At the vdW-DF2 level, a 2D form of monoclinic BiSbTe₃ (C2/m, No. 12) (1L) shows a calculated smallest direct gap of 1.117 eV.